Calculated properties

Formula & Case & Method & Remark & Grafting density giving the lowest per-molecule energy (of 3.64, 4.55 and 5.21) [molecules/nm²] \\
\hline
bare Cu(111) & ordered monolayer of the alkyne C14H26 (R-C≡CH → RCC* + ½ H2, R = dodecyl) & optB88-vdW on rev-vdW-DF2 geometries & this kind of calculation missed its lab check & 4.55 \\